Simulation summary

- ThCoGe2 (space group No. 71): r²SCAN ΔHf -0.59 eV/atom
- Pt2ZnGa (space group I4/mmm): r²SCAN bulk modulus B 194 GPa
- CuCd2ZnS4 (space group No. 121): r2SCANh ΔHf -0.67 eV/atom
- Sc2CoSi2 (space group No. 12): r²SCAN ΔHf -0.82 eV/atom
- Ag15GaAl16Te8S24 (space group No. 1): r2SCANh calculated band gap Eg 2.22 eV
- Heusler LiNi2Ge (space group Fm-3m): r²SCAN mean atomic volume 11.1 Å³ per atom
- Li3Zn4NbS8 (space group No. 81), Cu at an interstitial site (Cu_i): r²SCAN Cu binding energy (one added atom) -0.51 eV, volume change on inserting one Cu atom 9.6 Å³, change in total cell magnetisation on addition of one copper atom 1 Bohr magnetons
- Cd2Sn7Te10 (space group No. 166): r²SCAN ΔHf -0.28 eV/atom
- Ti5Ge4 (space group No. 62): GGA-PBEsol magnetic moment per atom 0.00 Bohr magnetons per atom
- Ti3TaN2 (space group No. 63), (130) facet: r²SCAN E_vac − EF 4.09 eV
- Na2NiO3 (space group No. 70): r2SCAN+U ΔHf -1.30 eV/atom
- KNaMgSnSe4 (space group No. 112): r2SCAN+rVV10 bulk modulus B 28 GPa
- Y11GeW12O48 (space group No. 1): r2SCAN+U mean atomic volume 12.9 Å³ per atom
- TaNi (space group No. 51), (111) facet: r²SCAN E_vac − EF 4.39 eV
- Ru2MnGe (space group Fm-3m): r²SCAN mass per unit volume 10.29 g/cm^3, energy relative to competing phases -156 meV atom⁻¹, cohesive energy Ec 5.28 eV/atom, DOS(EF) 0.52 per eV per atom
- Ni3Cu2Al4Ge2 (space group No. 164): r²SCAN mass per unit volume 6.30 g/cm^3, energy relative to competing phases 138 meV atom⁻¹, cohesive energy Ec 4.28 eV/atom, DOS(EF) 0.29 per eV per atom
- Ta3Sn2C2 (space group R-3m): r²SCAN mass per unit volume 11.25 g/cm^3, cohesive energy Ec 6.83 eV/atom, DOS(EF) 0.30 per eV per atom
- CoTi2Te4 (space group No. 13): r²SCAN maximum local magnetic moment 1.84 Bohr magnetons, saturation magnetization 0.07 T, modulus of the electron spin polarization P(EF) 87 %, energy by which FM order is favored over the best competing order -11 meV per magnetic atom
- ReRuOs2 (space group No. 63): r²SCAN bulk modulus B 400 GPa
- HfZr2PS4 (space group No. 166): r²SCAN modulus of rigidity (G) 22 GPa, elastic modulus 54 GPa
- Lu2O2S (space group No. 194): r²SCAN mean atomic volume 15.4 Å³ per atom
- KCuZnTiSe3S (space group No. 40): r²SCAN magnetic moment per atom 0.00 Bohr magnetons per atom
- Ni9Co2O12 (space group No. 12): r2SCAN+U mean atomic volume 9.2 Å³ per atom
- CaPaSb2 (space group No. 166), (10-14) facet: r²SCAN surface energy 0.56 J/m2
- Ag2In2GeSe6 (space group No. 9), (010) facet: r2SCAN+rVV10 surface energy 0.46 J/m2
- Ba2Sn3O8 (space group No. 12): r²SCAN mean atomic volume 16.2 Å³ per atom
- ordered Cs0.5Rb0.5F (space group No. 62), (210) facet: r²SCAN surface energy 0.26 J/m2
- GeSi4Br2 (space group No. 164): r2SCAN+D4 mass per unit volume 3.36 g/cm^3, energy relative to competing phases 51 meV atom⁻¹
- Au2SiO3 (space group P41): HSE calculated smallest valence-to-conduction band separation at the same k-point 2.90 eV, calculated band gap including spin-orbit coupling 2.80 eV, mass per unit volume 6.45 g/cm^3
- V11O17 (space group No. 166): r²SCAN (remark: the magnetic order is undecided) magnetic moment per atom 0.55 Bohr magnetons per atom
- WReCo2P2 (space group Pmn21): r²SCAN calculated band gap Eg 0.00 eV
- Mg2SnSeI4 (space group No. 63): r²SCAN mean atomic volume 42.8 Å³ per atom